Calculated properties

With TM, we obtain for MgB2GeN4 [I-42m, tetragonal] (under 8 GPa) a volume of 8.2 Å³/atom. With r²SCAN+D3(BJ)-ATM, we obtain for TiAlO3 [R-3, rhombohedral] ((0001) plane strained biaxially by +1%) a volume of 9.6 Å³/atom.